[PBEsol] hexagonal palladium monotelluride, -2.25% axial strain along [0001] at fixed cross-section: lowest ω_opt(Γ) (< 0 if imaginary) = 74.30 cm⁻¹
[HSE06] CaLaPt₂Zn₂ [No. 164] (remark: doubtful): DOS near EF (about ±0.2 eV) = 0.560 states/eV per atom
[r2SCAN] TiRuCN [No. 25]: density ρ = 7.405 g/cm³, average nearest-neighbor distance ⟨dNN⟩ = 2.096 Å, lattice parameter a = 2.756 Å, lattice parameter b = 2.894 Å, length of lattice vector c = 4.920 Å, ⟨d⟩ from the Ru site to its 6 NNs = 2.153 Å
[r2SCAN] CuIn₂AsTe₂ [No. 119]: formation energy from the elements = -0.37 eV/atom
[PET-OMAD-S (machine-learned potential)] LuAlTa₂O₈ [No. 10]: arithmetic mean of the Voigt and Reuss shear moduli = 61.95 GPa, VRH Young's modulus = 166.3 GPa, Poisson's ratio (Voigt–Reuss–Hill average) = 0.342, longitudinal sound speed in the polycrystalline material = 5.579 km/s, polycrystalline shear wave velocity = 2.732 km/s, Debye temperature derived from elastic moduli = 404.3 K
[HSE06] Cd3In2GaP3Se3 [Cm], -0.8% biaxial strain in the (010) plane: theoretical VBM–CBM gap = 1.43 eV
[MACE-MPA-0 (machine-learned potential)] Ta₂Mo₃ [No. 69]: formation energy from the elements = -0.06 eV/atom
[PET-OMat-S (machine-learned potential)] CaYS₂ [No. 166]: lowest ω_opt(Γ) (< 0 if imaginary) = 155.4 cm⁻¹
[PBEsol] Ta₂VCo₂Cu [No. 12]: volume = 13.0 Å3/atom
[GFN1-xTB (tight binding)] BAs [Fm-3m]: DOS near EF (about ±0.2 eV) = 0.361 states/eV per atom, mean magnitude of the group velocity on the Fermi surface = 11.33 10⁵ m/s, energy relative to zinc blende = 902.1 meV/atom
[LDA] AuAlS₂ [No. 166]: lowest ω_opt(Γ) (< 0 if imaginary) = 79.83 cm⁻¹
[r2SCAN] BaSiF6 [R-3m], +1% uniaxial strain along [0001]: strain energy per atom = 0.483 meV/atom, longitudinal stress in uniaxial tension (+) or compression (−) = 1.166 GPa
[PBEsol] Mg₂Zn₂S₃Se [No. 156], uniaxial strain ε = +2% along [112̄0]: theoretical minimum vertical band gap = 1.736 eV
[SevenNet-l3i5 (machine-learned potential)] AgSbF4 [P4/mmm]: volume = 15.2 Å3/atom
[PET-OMat-S (machine-learned potential)] ScAgS2 [P-421m]: C44 = 39.24 GPa, Poisson's ratio (Voigt–Reuss–Hill average) = 0.285, longitudinal sound speed in the polycrystalline material = 5.016 km/s, polycrystalline shear wave velocity = 2.752 km/s, Debye temperature derived from elastic moduli = 339.8 K
[BEEF-vdW] BiGaO₂S [No. 99]: C13 = 47.64 GPa, C33 = 127.8 GPa, C44 = 25.17 GPa, Poisson's ratio (Voigt–Reuss–Hill average) = 0.312, longitudinal sound speed in the polycrystalline material = 4.573 km/s, polycrystalline shear wave velocity = 2.390 km/s
[PBEsol] FeRhCoSi [No. 216], uniaxial strain ε = -1% along [001]: DOS near EF (about ±0.2 eV) = 1.377 states/eV per atom, mean magnitude of the group velocity on the Fermi surface = 2.016 10⁵ m/s, spin polarization around the Fermi energy = -70.41 %, maximum site-projected spin moment = 2.838 Bohr magnetons, strain energy per atom = -0.306 meV/atom, longitudinal stress in uniaxial tension (+) or compression (−) = 0.404 GPa
[PBEsol] MgCd₂S₂Se [No. 44] (remark: without LO-TO splitting): top zone-centre optical mode = 334 cm⁻¹
[HISS] NiAs-type niobium monosulfide, uniaxial strain ε = -2% along [11̄00]: theoretical VBM–CBM gap = 0.00 eV
[HSE06] NaAgH₃ [No. 139]: theoretical VBM–CBM gap = 0.00 eV
[PET-OMat-S (machine-learned potential)] Li₂MgHgN₂ [No. 160]: arithmetic mean of the Voigt and Reuss shear moduli = 48.40 GPa, VRH Young's modulus = 121.7 GPa, C11 = 143.1 GPa, C12 = 38.26 GPa, C13 = 68.30 GPa, C33 = 117.1 GPa
[PET-OMat-S (machine-learned potential)] ordered CdS₀.₇₅Te₀.₂₅ [No. 115]: lowest ω_opt(Γ) (< 0 if imaginary) = 31.97 cm⁻¹, isotropic average of the lattice thermal conductivity tensor at room temperature = 4.452 W/(m K), 300 K lattice thermal conductivity (LTC) transverse to the c axis = 4.942 W/(m K), lattice contribution to the c-axis thermal conductivity at room temperature = 3.471 W/(m K), average lattice thermal conductivity of the isotopically pure crystal at room temperature = 4.554 W/(m K)
[r2SCAN] AgZnVO₄ [No. 82], biaxially strained by -0.8% in the (100) plane: volume = 15.2 Å3/atom
[r2SCAN+D3(BJ)] Nb₂S [No. 129], uniaxial strain ε = +1% along [110]: volume = 17.0 Å3/atom